{"compound": "unsupported (111) nanosheet comprising 6 cationic layers of m-HfO₂ (P21/c)", "system": "bare film, 1 Hf replaced by Si per 49 Å², dopants in the central layers", "method": "PBEsol on r2SCAN+rVV10 geometries", "remark": "not checked against measurements", "silicon doping energy ΔE for film + SiO2 (α-cristobalite) → doped film + HfO₂ (monoclinic) [eV per Si]": 1.949, "absolute change on doping in the vacuum-level difference between the two faces [eV]": 0.26}
{"compound": "isolated slab with 6 metal-atom layers built from bulk ferroelectric Pca21 ZrO₂ in the (111) orientation", "system": "polarization axis c, 1×2 in-plane supercell with 2 OH⁻ bound to the positively poled face and 2 H⁺ to the negatively poled face, 1 Si replacing Zr per 92 Å² in the latter's outermost cation layer", "method": "one-shot HSE06 on r2SCAN+rVV10 orbitals and geometries", "remark": "not checked against measurements", "silicon doping energy ΔE for film + SiO2 (α-cristobalite) → doped film + ZrO₂ (monoclinic) [eV per Si]": 0.867}
{"compound": "freestanding 6-cation-layer (100) slab cleaved from bulk C2/m β-Ga₂O₃", "system": "indexed on a 12.2 × 3.0 × 5.8 Å cell, 2×1 cell, bare, doped with 1 Si for Ga and 1 N for O per 35 Å² cell, dopants in the middle layers", "method": "PBEsol on r2SCAN+rVV10 geometries", "remark": "not checked against measurements", "solution energy (taking up α-cristobalite and NH3 and giving off β-Ga2O3 and H2O) [eV per Si]": 1.905, "absolute change on doping in the vacuum-level difference between the two faces [eV]": 0.65}
{"compound": "isolated slab with 6 metal-atom layers built from bulk ferroelectric Pca21 Hf₀.₅Zr₀.₅O₂ in the (111) orientation", "system": "polar axis c, Hf and Zr in alternate planes, 1×2 cell, with 2 × (OH⁻ added on the positive face and H⁺ added on the negative face), doped with 1 Si for Hf per 91 Å² cell, dopants in the middle layers", "method": "LDA on r2SCAN+rVV10 geometries", "remark": "not checked against measurements", "silicon doping energy ΔE for film + SiO2 (α-cristobalite) → doped film + HfO₂ (monoclinic) [eV per Si]": 1.921}